InTa₂N₂ (P2₁/c) | r2SCAN meta-GGA | cell volume per atom 13.7 Å³ per atom